{"compound": "Cs4MgCdSi2", "space_group": "C2/m", "method": "r2SCAN meta-GGA", "transverse wave speed c_T in a polycrystalline solid [km s⁻¹]": 1.229, "Debye temperature (elastic) [K]": 118.3}
{"compound": "Nb8Pb", "space_group": "I4/mmm", "method": "DFT-LDA", "density of states within about 0.2 eV of the Fermi energy [states/eV per atom]": 1.158}
{"compound": "Mg2SnS4", "space_group": "I-42m", "method": "PET-MAD-S 1.6+D3(BJ) (machine-learned potential)", "C44 [GPa]": 26.50, "Voigt-Reuss-Hill Poisson ratio ν_VRH": 0.307, "longitudinal sound speed in the polycrystalline material [km s⁻¹]": 4.268, "transverse wave speed c_T in a polycrystalline solid [km s⁻¹]": 2.251, "Debye temperature (elastic) [K]": 257.2}
{"compound": "Mn2Pd3Al", "space_group": "P4mm", "system": "spins alternating (110) planes", "method": "DFT (PBEsol)", "magnetization M [μ_B/atom]": 0.00}
{"compound": "CaHF", "space_group": "Pmmn", "method": "HSE06 hybrid DFT", "theoretical electronic band gap [eV]": 3.82}
{"compound": "NaLiBeGeSe4", "space_group": "I-4", "system": "-0.5% uniaxial strain along [001]", "method": "HSE06 hybrid DFT", "average transverse strain [%]": 0.170}
{"compound": "Ta5Se4", "space_group": "I4/m", "method": "r2SCAN meta-GGA", "E_f [eV per atom]": -0.55}
{"compound": "TlIF6", "space_group": "R-3m", "method": "r2SCAN meta-GGA", "theoretical direct band gap [eV]": 3.886}